First-principles data

The (10-10) surface of TaMo2N3 (P-31m) (12.9 Å film) was studied in PBEsol, where its WF equals 3.87 eV.
An isolated sheet of orthorhombic ZrSnSSe₃ (Pmn2₁, no. 31) (2 ML) was studied in LDA (remark: doubtful), where its WF equals 6.22 eV.
tetragonal SrCa₂Au(110) surface (P4mm, no. 99) (film thickness 5.3 Å) was studied in LDA, where its WF equals 1.84 eV.
Within LDA, a thin film exposing the (100) face of Pt₄Ni₄Ga (≈8-Å-thick layer, indices in the ordered crystal's lattice basis) is found to have a WF of 4.97 eV.
rhombohedral CoPt₃Ni₃(11-20) surface (R3m, no. 160) (film thickness 6.6 Å) was studied in r2SCAN, where its WF equals 4.80 eV.
Within LDA, trigonal MgLaNi₂Ga₂(11-20) surface (P-3m1, no. 164) (film thickness 4.2 Å) is found to have a WF of 3.91 eV.
monoclinic Mg₁₃Mn(010) surface (C2/m, no. 12) (film thickness 8.7 Å) was studied in r2SCAN (remark: not the ground state), where its WF equals 3.51 eV.
Within rMS-RPBEl, orthorhombic HfNb₂B₄(100) surface (Immm, no. 71) (film thickness 7.9 Å) is found to have a WF of 3.78 eV.
Within HSE12s, tetragonal RhPt₃(100) surface (I4/mmm, no. 139) (film thickness 7.8 Å) is found to have a WF of 5.58 eV.
monoclinic Au₄Ag₃Sn₂(110) surface (C2/m, no. 12) (film thickness 7.7 Å) was studied in LDA, where its WF equals 4.84 eV.
Within HSE06, the (100) surface of Fe8Pt (I4/mmm) (8.6 Å film) is found to have a WF of 3.78 eV.
The (001) surface of bct Sn (I4/mmm) (6.7 Å film) was studied in optB86b-vdW (remark: doubtful), where its WF equals 4.10 eV. When Sn (I41/amd) is measured, the work function is 4.38 eV (average of many determinations).
Within HISS, a thin film exposing the (11-20) face of ScMoC₂ (slab thickness of about 8 Å, indexed in the ordered cell, Sc atoms nearest the surface replaced with Y) (remark: doubtful) is found to have a WF of 3.03 eV.
Within HISS, tetragonal NbW₂Mo₄(110) surface (I4mm, no. 107) (film thickness 11.1 Å) is found to have a WF of 4.66 eV.
tetragonal Y₂InSn₂(100) surface (P4/mbm, no. 127) (film thickness 11.6 Å) was studied in PBEsol, where its WF equals 3.42 eV.
hexagonal CuAuO₂(10-10) surface (P6₃/mmc, no. 194) (film thickness 5.2 Å) was studied in PBEsol, where its WF equals 5.92 eV.